| Formula | Space group | Functional | Remark | Enthalpy of mixing ΔH_mix with respect to pure Fm-3m lead and Fm-3m zinc [meV per atom] |
|---|---|---|---|---|
| PbZn3 | Pm-3m, no. 221 | RPBE | doubtful: the cell and its end members may not have kept one structure | 243.9 |